Computed values

Formula  Space group  Method  Remark  Long-wavelength transverse optical (TO) phonon frequency [cm⁻¹]
YVO4  I41/amd  DFT-HSE06  the highest polar mode's  828